Computed values

Calculations on the entrance-channel complex of the gas-phase NbH<sub>2</sub>Cl<sub>3</sub> + BH<sub>3</sub> → NbH<sub>3</sub>Cl<sub>2</sub> + BH<sub>2</sub>Cl exchange reaction (singlet spin state) with PW6B95-D3(BJ)//ωB97X-D3(BJ) (remark: not checked against measurements) yield an enthalpy at 298 K relative to the separated reactants of -176.7 kJ/mol. With HSE06 ΔSCF on r2SCAN geometries, we obtain for a vacancy of Ge next to a vacancy of O in α-quartz GeO2 (P3121) (charge -2, atom: O with 1 Ge at 1.68 Å, 2.0 Å from the defect) (remark: such values missed their lab check; an unsure alignment) a core-level O 1s binding-energy shift (relative to the perfect crystal) of -3.82 eV.